Calculated properties

## adsorbed cyclo-CCHCHCHCHCH on the (111) surface of rhodium
rev-vdW-DF2 results
minimum adsorbate–surface C–Rh distance: 1.98 Å
length of the longest C-C bond within the adsorbed species: 1.46 Å

## CO/RhAl(110) with mixed Al/Rh termination
rev-vdW-DF2 results
minimum adsorbate–surface C–Rh distance: 1.88 Å
length of the C–O bond in the adsorbed state: 1.15 Å

## CpH adsorbed on Si-terminated MnP-type RhSi(011) (axes b < a < c)
rev-vdW-DF2 results
minimum adsorbate–surface C–Rh distance: 2.41 Å
minimum adsorbate–surface C–Si distance: 1.93 Å
length of the longest C-C bond within the adsorbed species: 1.56 Å